Simulation summary

orthorhombic Ag9Zn [Pmmm, No. 47] was studied in MGGAC, where its calculated energy gap equals 0.00 eV.

Within mBEEF, CdSn3Se2Te2 [R3m] (remark: doubtful: it includes the strain energy of another functional's geometry) is found to have an E_f of -0.29 eV atom⁻¹.

tetragonal BaLa2Nb2O9 [I4/mmm, No. 139] was studied in TASK (remark: doubtful), where its directional harmonic mean hole mass ⟨1/m_h*⟩⁻¹ equals 2.411 m0.

trigonal SrGe2Te3 [P-3m1, No. 164] was studied in r²SCAN+rVV10, where its conduction-band effective mass equals 0.21 m0.

Within HSE06 hybrid DFT, tetragonal NbIr3Ga2 [P4/mmm, No. 123] (at 5 GPa) is found to have a volume of 14.1 Å³ per atom.

tetragonal ZrGeSi4N8 [I-4, No. 82] was studied in BEEF-vdW, where its minimum optical phonon frequency ω_min at the Γ point (imaginary modes negative) equals 74.49 cm⁻¹.

Within r2SCAN meta-GGA, tetragonal SrIr2Si2 [I4/mmm, No. 139] (+3% uniaxial strain along [100]) is found to have a density of electronic states g(E) within roughly 0.2 eV on either side of the Fermi level of 0.245 states/eV per atom, a strain energy of 11.88 meV per atom and an axial stress under uniaxial loading (tensile positive) of 7.048 GPa.

tetragonal Cs3MnO4 [I-42m, No. 121] (on the lattice of Cs3ReO4) was studied in PBEsol+U, where its largest on-site spin moment equals 1.824 μB.